## monoclinic NbS4 (space group C2/c, monoclinic), phosphorus incorporated on the sulfur sublattice (P_S), at (0.25, 0.44, 0.56), Wyckoff 8f, defect E_form minimized over allowed chemical potentials
r2SCAN+rVV10 with HSE06 band edges results
formation energy at the VBM for charge state 0: 2.11 eV
formation energy at the VBM for charge state -1: 2.79 eV

## Fe7Co (space group Immm), (011) surface, ending in Fe over Fe, Fe, Fe, Fe, Fe and Co
r2SCAN results
E_vac − EF: 4.4 eV

## monoclinic ordered AgTe0.5S1.5 (space group Cc, monoclinic), antimony incorporated on the tellurium sublattice (Sb_Te), optimal growth conditions for forming the defect
r2SCAN with HSE06 band edges results
formation energy at the VBM for charge state +2: 0.79 eV
formation energy at the VBM for charge state +1: 0.48 eV
formation energy at the VBM for charge state 0: 1.18 eV
formation energy at the VBM for charge state -1: 1.27 eV

## (10-10)-oriented hexagonal Zr6NiBi2 surface (space group P-62m, hexagonal), terminated by Zr over Bi
r2SCAN results
azimuthally averaged tensile surface stress: 0.1 N/m

## (100)-oriented CsCl-type ScIr surface, terminated by Sc over Ir and, on the other side, terminated by Ir over Sc
r2SCAN results
mean specific surface energy: 2.72 J m⁻²
directionally averaged mean tensile surface stress f: 0.2 N/m

## (0001)-oriented hexagonal Y5Sn3 surface (space group P63/mcm, hexagonal), terminated by Y3Sn3 over 2 Y
r2SCAN results
E_vac − EF: 4.0 eV

## orthorhombic BaP10 (space group Cmc21, orthorhombic), arsenic incorporated on the phosphorus sublattice (As_P), Wyckoff position 4a at (0, 0.19, 0.58), chemical potentials most favourable to the defect
r2SCAN with HSE06 band edges results
formation energy at the VBM for charge state +1: 0.12 eV
formation energy at the VBM for charge state 0: -0.08 eV

## InP, sulfur-vacancy pair (S_P–V_P)
r2SCAN results
remark: the host may rearrange around S_P–v_P(0)
metastable (1+/0) donor level above the valence band: 0.42 eV

## (10-10)-oriented hexagonal CaCdSn surface (space group P-62m, hexagonal), terminated by Ca over Sn
r2SCAN results
surface energy: 0.9 J m⁻²

## Sm2O2Se (space group P-3m1), (01-11) surface, ending in O over Sm
r2SCAN results
remark: 4f levels left out
occupied surface-state level above the bulk VBM: 0.21 eV
azimuthally averaged tensile surface stress: 1.3 N/m

## loellingite FeAs2, tellurium incorporated on the arsenic sublattice (Te_As), optimal growth conditions for forming the defect
r2SCAN with HSE06 band edges results
formation energy at the VBM for charge state +1: -0.13 eV

## (010)-oriented monoclinic Mg2Nb2O7 surface (space group C2/m, monoclinic), terminated by MgO2 over Nb2O3
r2SCAN results
surface relaxation Δz of the outer O atoms (relative to the slab center, outward positive): 0.07 Å
surface relaxation Δz of the outer Mg atoms (relative to the slab center, outward positive): -0.29 Å

## monoclinic TlAg2RuBr8 (space group P2/m, monoclinic)
r2SCAN+rVV10 results
shortest distance between atoms in adjacent layers: 3.74 Å

## monoclinic Na2Te2O5 (space group C2/c, monoclinic), carbon incorporated on the oxygen sublattice (C_O), at (0.15, 0.5, 0.25), Wyckoff 8f, defect E_form minimized over allowed chemical potentials
r2SCAN with HSE06 band edges results
remark: further charges may be stable
formation energy at the VBM for charge state -2: 10.58 eV

## Al2.533Sb1.467C3 (space group R-3m), random alloy
r2SCAN results
remark: The cell didn't keep the structure that is given, since its atoms moved up to 1.2 Å from their sites, so its values are those of a distorted form
volume per atom: 15 Å^3/atom

## monoclinic Sr2GaSiP (space group P21/m, monoclinic), strontium vacancy (V_Sr), site multiplicity 2, Wyckoff letter e, coordinates 0.18 0.25 0.4
DD-RSH-CAM results
remark: further charges may be stable
(2+/0) transition level above the valence band: 0.02 eV
(2+/0) transition level below the conduction band: 0.41 eV
(0/2-) transition level above the valence band: 0.36 eV
(0/2-) transition level below the conduction band: 0.06 eV